DFT results

SnF2 in P4_12_12, (110) biaxial strain, ε = +1% / PBE / lattice parameter a: 5.311 Å / c-axis lattice parameter: 8.670 Å / density: 4.257 g/cm3 / mean distance to the closest neighbouring atom: 2.116 Å / minimum distance from Sn to its nearest neighbors: 2.116 Å / longest Sn bond length in the first coordination shell: 2.370 Å; vs experiment: unstrained SnF2 (monoclinic, C2/c): density 4.78 g/cm³ (292 K)
Ge2CO6 in C2, (001) biaxial strain, ε = +0.8% / PBEsol / lattice parameter a: 7.752 Å / b: 4.980 Å / c-axis lattice parameter: 5.243 Å / density: 4.156 g/cm3 / mean distance to the closest neighbouring atom: 1.549 Å / minimum distance from C to its nearest neighbors: 1.397 Å
Ga5Sb4Bi in R3m / PBE / lattice parameter a: 4.432 Å / c-axis lattice parameter: 54.13 Å / density: 5.651 g/cm3 / mean distance to the closest neighbouring atom: 2.700 Å
GeSc2SeTe3 in Imm2, at 1.5 gigapascals / r2SCAN / lattice parameter a: 5.734 Å / b: 5.761 Å / c-axis lattice parameter: 11.52 Å / density: 5.446 g/cm3 / mean distance to the closest neighbouring atom: 2.803 Å / minimum distance from Se to its nearest neighbors: 2.678 Å
Ge2SbGaTe5 in P3m1, uniaxial [0001] strain of +2.4% / rev-vdW-DF2 / lattice parameter a: 4.170 Å / c-axis lattice parameter: 17.18 Å / density: 6.259 g/cm3 / mean distance to the closest neighbouring atom: 2.925 Å / minimum distance from Sb to its nearest neighbors: 3.003 Å / longest Sb bond length in the first coordination shell: 3.186 Å
ZrSi2N4 in R3m, +1.2% biaxial strain in the (0001) plane / PBEsol / lattice parameter a: 5.793 Å / density: 4.628 g/cm3 / mean distance to the closest neighbouring atom: 1.869 Å / longest N bond length in the first coordination shell: 2.158 Å
zinc-blende ZnS in F-43m, (111) biaxial strain, ε = +2% / PBE / lattice parameter a: 5.497 Å / density: 3.898 g/cm3 / mean distance to the closest neighbouring atom: 2.362 Å / minimum distance from S to its nearest neighbors: 2.362 Å / longest S bond length in the first coordination shell: 2.387 Å; vs experiment: unstrained ZnS (zincblende, F-43m): a = 5.423 Å (298 K), density 4.102 g/cm³ (298 K, given as specific gravity)
PbSi4C3Ge2 in R3m, at 8 gigapascals / LDA / lattice parameter a: 3.410 Å / c-axis lattice parameter: 43.32 Å / density: 5.718 g/cm3 / mean distance to the closest neighbouring atom: 1.990 Å / average nearest-neighbor distance at the 3-coordinate Pb site: 2.157 Å
Ag2TaNbO6 in R3, (0001) biaxial strain, ε = -1.5% / PBEsol / lattice parameter a: 5.397 Å / c-axis lattice parameter: 14.07 Å / density: 8.223 g/cm3 / mean distance to the closest neighbouring atom: 2.006 Å / minimum distance from Ag to its nearest neighbors: 2.307 Å / longest Ag bond length in the first coordination shell: 2.312 Å
CoNiSb6 in C2/m, (001) biaxial strain, ε = +1% / PBE / lattice parameter a: 13.08 Å / b: 9.270 Å / c-axis lattice parameter: 9.194 Å / density: 7.188 g/cm3 / mean distance to the closest neighbouring atom: 2.561 Å / minimum distance from Sb to its nearest neighbors: 2.543 Å
Pb3ZrTi2O9 in Cmmm, at 4.5 GPa / r2SCAN / lattice parameter a: 5.631 Å / b: 16.88 Å / c-axis lattice parameter: 4.006 Å / density: 8.310 g/cm3 / mean distance to the closest neighbouring atom: 2.086 Å / minimum distance from Pb to its nearest neighbors: 2.538 Å
HfTi2N3 in P-3m1 / PBEsol / lattice parameter a: 3.059 Å / c-axis lattice parameter: 7.423 Å / density: 8.733 g/cm3 / mean distance to the closest neighbouring atom: 2.143 Å / minimum distance from N to its nearest neighbors: 2.118 Å / longest N bond length in the first coordination shell: 2.199 Å
Fe6CoPdNi2 in P4mm / PBEsol / lattice parameter a: 2.639 Å / c-axis lattice parameter: 16.40 Å / density: 8.981 g/cm3 / mean distance to the closest neighbouring atom: 2.461 Å / minimum distance from Co to its nearest neighbors: 2.394 Å / longest Co bond length in the first coordination shell: 2.639 Å
TiSiC2 in P63mc / PBEsol / lattice parameter a: 3.222 Å / c-axis lattice parameter: 10.29 Å / density: 3.591 g/cm3 / mean distance to the closest neighbouring atom: 1.913 Å
chalcopyrite ZnSnP2 in I-42d / PBEsol / lattice parameter a: 5.622 Å / c-axis lattice parameter: 11.28 Å / density: 4.583 g/cm3 / mean distance to the closest neighbouring atom: 2.400 Å; vs experiment: a = 5.652, c = 11.305 Å (chalcopyrite, 298 K), density 4.53 g/cm³ (chalcopyrite, from lattice constants)
LiTlCrF6 in P-3 / PBE+U / lattice parameter a: 5.759 Å / c-axis lattice parameter: 8.640 Å